SCAN run on AsCuPd2 (space group #225) finished: electronic DOS in a window of about ±0.2 eV centered on the Fermi energy = 0.382 states/eV per atom, ⟨vF⟩ = 6.960 10⁵ m/s
LDA run on CdGe2P4Sn (space group #82), with the lattice vectors of CdZnGe2P4 finished: electronic DOS in a window of about ±0.2 eV centered on the Fermi energy = 0.535 states/eV per atom